Calculated properties

- elementary step MoOCl4* + Al* → MoOCl3* + AlCl* on Mo(321): harmonic transition-state theory on rev-vdW-DF2 (remark: this method missed its lab check on barriers; the path may rise further; only an estimate, as no saddle converged; further bonds break past the saddle) log10(kf/s⁻¹) at 200 °C, per site at unit coverages 9.9, log10(kf/s⁻¹) at 300 °C, per site at unit coverages 10.3, log10(kf/s⁻¹) at 400 °C, per site at unit coverages 10.7, log10 of the reverse rate coefficient in s⁻¹ per surface site at 300 °C, for unit coverages of the reacting species -0.1
- reaction AlH2(hfac)* → AlH(hfac)* + H* on Ru(0001), hfac: hexafluoroacetylacetonate: harmonic transition-state theory on r²SCAN+rVV10//rev-vdW-DF2 (remark: the same calculation in rev-vdW-DF2 missed its lab check on barriers) log10 of the forward rate constant in s⁻¹ at 200 °C 12.7, log10 of the forward rate constant in s⁻¹ at 300 °C 12.7, log10 of the forward rate constant in s⁻¹ at 400 °C 12.7, log10 of the reverse rate coefficient in s⁻¹ per surface site at 300 °C, for unit coverages of the reacting species 10.1, log10 γ at 300 °C, γ = reaction probability per gas-surface collision 0.0